compound, symmetry, case, theory, result
tau-boride Hf2Co21B6, -, -, SevenNet-0 (machine-learned potential), volume 10 Å^3/atom
ordered Mg0.75Zn0.25O, "Pm-3m, #221", -4.5% uniaxial strain along [111], rigid-ion Morse (force field), E_strain 15.87 meV atom⁻¹; uniaxial stress (tension positive) -11.61 GPa
GaBNAs, P3m1, -, PBE+D4, minimum optical phonon frequency ω_min at the Γ point (imaginary modes negative) 141.3 cm⁻¹
Co4InTl, P-6m2, at 2 GPa, AM05, net spin moment 0.6 μ_B/atom
TiSi3O8, R3m, R3m order with 50% unlike pairs, SevenNet-0+D3(BJ) (machine-learned potential), volume 19 Å^3/atom
IrRh, "Pmmm, #47", -1% uniaxial strain along [001], optB88-vdW, electronic density of states near the Fermi level (within about 0.2 eV) 1.135 states/eV per atom
LaAgV2O6, P4/mmm, -, MACE-MPA-0 (machine-learned potential), minimum optical phonon frequency ω_min at the Γ point (imaginary modes negative) -173.4 cm⁻¹
Si7C, "Cm, #8", -, PET-OMAD-S (machine-learned potential), volume 17 Å^3/atom